First-principles data

MACE-MPA-0 (machine-learned potential) predicts that Nb6C in P-31m (remark: without LO-TO splitting) has a top optical phonon of 563 cm⁻¹.

rVV10 gives C2H6Cl5TaTe in Cmc21 (at 2 GPa) (remark: without LO-TO splitting) a top optical phonon of 3114 cm⁻¹.

PET-MAD-S 1.6 (machine-learned potential) predicts that Na₂CaBe₂F₈ in R3̄m (remark: without LO-TO splitting) has a top optical phonon of 860 cm⁻¹.

PET-MAD-S 1.6 (machine-learned potential) gives CdZnSeTe in R3m (remark: without LO-TO splitting) a top optical phonon of 180 cm⁻¹.

MACE-MPA-0 (machine-learned potential) predicts that SrMg₂P₂O₈ in P3̄ (remark: without LO-TO splitting) has a top optical phonon of 1129 cm⁻¹.

PET-OMat-S (machine-learned potential) predicts that CrNi₃ in Pmmn (remark: without LO-TO splitting) has a top optical phonon of 293 cm⁻¹.

PBEsol predicts that WRu₈ in I4/mmm (remark: without LO-TO splitting) has a top optical phonon of 232 cm⁻¹.

HSE06+D3(BJ) predicts that C₁₆H₃₀Si₂ in P1̄ (pressurized to 2 GPa) (remark: without LO-TO splitting) has a top optical phonon of 3187 cm⁻¹.

MACE-MPA-0 (machine-learned potential) gives CoCu₅ in C2/m (remark: without LO-TO splitting) a top optical phonon of 241 cm⁻¹.

PET-OMat-S (machine-learned potential) predicts that Sn4S3Te in C2/c (remark: without LO-TO splitting) has a top optical phonon of 211 cm⁻¹.

PBEsol predicts that CaNb2Se6 in C2/m (remark: without LO-TO splitting) has a top optical phonon of 295 cm⁻¹.

r2SCAN gives MnAgTl₂Te₄ in I4̄2m (remark: without LO-TO splitting) a top optical phonon of 189 cm⁻¹.

MACE-MPA-0 (machine-learned potential) predicts that Mg₃CuO₄ in R3̄m (remark: without LO-TO splitting) has a top optical phonon of 614 cm⁻¹.

r2SCAN predicts that Ga₂Al₄P₃As₃ in P3m1 (remark: without LO-TO splitting) has a top optical phonon of 462 cm⁻¹.

PBEsol gives ordered In₀.₅Al₀.₅P in P4̄m2 (uniaxial strain ∥ [001]: +2%) (remark: without LO-TO splitting) a top optical phonon of 408 cm⁻¹.

SevenNet-0 (machine-learned potential) gives Ni8AgAu in P2/m (remark: without LO-TO splitting) a top optical phonon of 305 cm⁻¹.

HSE06 gives TiRhCuSn in F4̄3m (remark: without LO-TO splitting) a top optical phonon of 218 cm⁻¹.

MACE-MPA-0 (machine-learned potential) predicts that Ag2SiSe3 in P21/c (remark: without LO-TO splitting) has a top optical phonon of 417 cm⁻¹.

PET-OMAD-S (machine-learned potential) predicts that CdHg₄S₃Te₂ in Imm2 (remark: without LO-TO splitting) has a top optical phonon of 240 cm⁻¹.

PBEsol predicts that Rb2K2MgP2 in R-3m (remark: without LO-TO splitting) has a top optical phonon of 463 cm⁻¹.

SevenNet-l3i5 (machine-learned potential) predicts that Mg₂SbN₃ in C2/c (remark: without LO-TO splitting) has a top optical phonon of 648 cm⁻¹.

rVV10 gives PdS2Br6 in P-1 (remark: without LO-TO splitting) a top optical phonon of 353 cm⁻¹.

MACE-MPA-0 (machine-learned potential) gives In₃GaP₃Sb in Amm2 (remark: without LO-TO splitting) a top optical phonon of 316 cm⁻¹.

SevenNet-0+D3(BJ) (machine-learned potential) gives C₆H₆N₂OS₂ in P2₁ (pressurized to 1 GPa) (remark: doubtful: it relaxed to a cell whose proportions differ from the given one's by over 8%; without LO-TO splitting) a top optical phonon of 3332 cm⁻¹.